Formula; Case; Method; Remark; ⁶⁷Zn quadrupole coupling constant (C_Q) [MHz]
low-density amorphous structure of InGaZnO4 at 4.75 grams per cubic centimetre; Zn atom (bonded to 4 O at 1.90 to 2.03 Å), undefected host, quenched structure no. 3; HSE06 on r2SCAN geometries; "such values missed their lab check; a learned potential made the glass"; -26.2